Calculated properties

## TlInSe2 (R3m), temperature: 300
derived from AMSET without the carriers' screening of phonons (r²SCAN's bands fitted to HSE06's, with spin-orbit coupling), and from the phonons' Boltzmann equation (r²SCAN+rVV10) results
peak n-type ZT at 300 K with the calculated lattice thermal conductivity: 0.27

## Ag2 Be1 Ge1 Te4 (No. 82), temperature: 300, bands: hse06, carriers: electrons, doping: 19
derived from AMSET without the carriers' screening of phonons (r²SCAN's bands fitted to HSE06's, with spin-orbit coupling), and from the phonons' Boltzmann equation (r²SCAN+rVV10) results
peak n-type ZT at 300 K with the calculated lattice thermal conductivity: 0.23

## Sc2TeS2 (Immm), temperature: 300, bands: hse06, carriers: electrons, doping: 19
derived from AMSET without the carriers' screening of phonons (r²SCAN's bands fitted to HSE06's, with spin-orbit coupling), and from the phonons' Boltzmann equation (r²SCAN+rVV10) results
peak n-type ZT at 300 K with the calculated lattice thermal conductivity: 0.02

## Ir4 La1 Sb9 Sn3 (No. 146), temperature: 300, bands: hse06, carriers: electrons, doping: 19
derived from AMSET without the carriers' screening of phonons (r²SCAN's bands fitted to HSE06's, with spin-orbit coupling), and from the phonons' Boltzmann equation (r²SCAN+rVV10) results
peak n-type ZT at 300 K with the calculated lattice thermal conductivity: 0.32

## CdSb-type ZnAs, temperature: 300
derived from AMSET without the carriers' screening of phonons (r²SCAN's bands fitted to HSE06's, with spin-orbit coupling), and from the phonons' Boltzmann equation (r²SCAN) results
peak n-type ZT at 300 K with the calculated lattice thermal conductivity: 0.29

## Ca1 Sc2 Se4 (No. 10)
derived from AMSET without the carriers' screening of phonons (r²SCAN's bands fitted to HSE06's, with spin-orbit coupling), and from the phonons' Boltzmann equation (r²SCAN+rVV10) results
peak n-type ZT at 300 K with the calculated lattice thermal conductivity: 0.02

## Al1 Cd1 Cu1 Te3 (No. 8)
derived from AMSET without the carriers' screening of phonons (r²SCAN's bands fitted to HSE06's, with spin-orbit coupling), and from the phonons' Boltzmann equation (r²SCAN+rVV10) results
peak n-type ZT at 300 K with the calculated lattice thermal conductivity: 0.02

## Cu5Sc3Se7 (P3), temperature: 300, bands: hse06, carriers: electrons, doping: 19
derived from AMSET without the carriers' screening of phonons (r²SCAN's bands fitted to HSE06's, with spin-orbit coupling), and from the phonons' Boltzmann equation (r²SCAN+rVV10) results
peak n-type ZT at 300 K with the calculated lattice thermal conductivity: 0.19

## Hg1 Te6 (No. 5)
derived from AMSET without the carriers' screening of phonons (r²SCAN's bands fitted to HSE06's, with spin-orbit coupling), and from the phonons' Boltzmann equation (r²SCAN+rVV10) results
peak n-type ZT at 300 K with the calculated lattice thermal conductivity: 0.40

## Cd2AuGaTe4 (I-42m), temperature: 300, bands: hse06, carriers: electrons, doping: 19
derived from AMSET without the carriers' screening of phonons (r²SCAN's bands fitted to HSE06's, with spin-orbit coupling), and from the phonons' Boltzmann equation (r²SCAN+rVV10) results
peak n-type ZT at 300 K with the calculated lattice thermal conductivity: 0.18

## Ga1 In1 Se1 Te1 (No. 160), temperature: 300
derived from AMSET without the carriers' screening of phonons (r²SCAN's bands fitted to HSE06's, with spin-orbit coupling), and from the phonons' Boltzmann equation (r²SCAN+rVV10) results
peak n-type ZT at 300 K with the calculated lattice thermal conductivity: 0.06

## Be1 Cd1 Ge2 P4 (No. 82)
derived from AMSET without the carriers' screening of phonons (r²SCAN's bands fitted to HSE06's, with spin-orbit coupling), and from the phonons' Boltzmann equation (r²SCAN) results
peak n-type ZT at 300 K with the calculated lattice thermal conductivity: 0.03

## In3 S3 Tl1 (No. 58), temperature: 300
derived from AMSET without the carriers' screening of phonons (r²SCAN's bands fitted to HSE06's, with spin-orbit coupling), and from the phonons' Boltzmann equation (r²SCAN+rVV10) results
peak n-type ZT at 300 K with the calculated lattice thermal conductivity: 0.10

## In2 S1 Te4 (No. 2), temperature: 300
derived from AMSET without the carriers' screening of phonons (r²SCAN's bands fitted to HSE06's, with spin-orbit coupling), and from the phonons' Boltzmann equation (r²SCAN+rVV10) results
peak n-type ZT at 300 K with the calculated lattice thermal conductivity: 0.11